Computed values

According to AM05, LaFe4Al8 (space group I4/mmm) (-0.75% biaxial strain in the (001) plane) has a near-Fermi-level density of states (DOS, window half-width ≈ 0.4 eV) of 0.632 states/eV per atom, a spin polarization near the Fermi level of -33.43 % and a maximum local spin moment of 1.512 μ_B.
According to SG4, cubic W3Sn (space group Pm-3n) has a volume per atom of 17 Å3/atom.